LaSc5SiSe3S2 (space group Cm) by r²SCAN → average distance from the La site to its 6 nearest neighbors 2.903 Å